Simulation summary

HSEsol predicts that the (001) surface of ordered Si0.5Ge0.5 (Pnma) (H-terminated 6.8 Å slab) has a calculated direct gap Eg,dir of 1.537 eV.
DFT-PBEsol predicts that an antimony dopant on a selenium site in a sheet of ordered InSe0.5S0.5 (on 1 of 8 sublattice sites) has a ΔE_sub of 2.19 eV.